First-principles data

rhombohedral Ba1 Ca3 Ir1 (R-3m, No. 166), K-on-Ba substitution, 1 of 7 replaced / PBEsol / substitution energy E_sub 0.3 eV
tetragonal Pb1 Te3 (P4/nmm, No. 129), Cl-on-Te substitution (next to 6 Te), 1 of 24 replaced / vdW-DF (remark: doubtful: it includes the strain energy of another functional's geometry) / substitution energy E_sub -0.8 eV
rhombohedral As3 Bi4 (R-3m, No. 166), Pb-on-Bi substitution (3-fold site), 1 of 16 replaced / MACE-MPA-0 (machine-learned potential) / substitution energy E_sub -0.1 eV
hexagonal C2 S1 Sb1 Zr4 (P-6m2, No. 187), Hf-on-Zr substitution (site 1 of 2), 1 of 16 replaced / LDA (remark: doubtful: it includes the strain energy of another functional's geometry) / substitution energy E_sub 0.1 eV
B20 PdAl, Hf-on-Pd substitution, 1 of 16 replaced / PBEsol (remark: doubtful) / substitution energy E_sub 2.4 eV
pyrite-type SiN2, Ru-on-Si substitution, 1 of 16 replaced / PBEsol / substitution energy E_sub 5.4 eV
AlSb (F-43m), Ge substituting for Al, 1 in 27 / LDA (remark: doubtful: it includes the strain energy of another functional's geometry) / substitution energy E_sub 1.1 eV
monoclinic Cu1 F2 O3 W1 (P2_1/m, No. 11), Fe-on-Cu substitution, 1 of 4 replaced / r2SCAN / substitution energy E_sub -1.9 eV